rev-vdW-DF2 predicts that the H₂O/Ir(211) adsorption system has a minimum adsorbate–surface O–Ir distance of 2.25 Å and an O–H bond length in the adsorbate of 0.98 Å.